Computed values

wurtzite gallium nitride, complex formed by an As-for-N substitution and a Li-for-Ga substitution, charge -1, spin 1/2, about C3v symmetry, nucleus: Ga with 4 N at 1.90 to 1.97 Å and 1 Li at 2.64 Å, 4.64 Å from the atom with the most spin, mean of 3 alike / HSE06 (remark: the isotropic part lacks core polarization) / A_iso(⁶⁹Ga) 0.35 MHz / dipolar hyperfine coupling T(⁶⁹Ga) (A∥ = A_iso + 2T) 3.10 MHz